TaN (10-11) (P-62m)/ZrSe$_3$ (001) stack; r²SCAN+rVV10 with HSE06 band edges (remark: this method failed a lab check: a barrier's change between two metals on one substrate); n-type barrier height 0.16 eV; p-type barrier height 0.78 eV
Hf2Cu on N-terminated diamond(110); r²SCAN with HSE06 band edges (remark: this method failed its lab check); n-type barrier height 2.47 eV; p-type barrier height 2.83 eV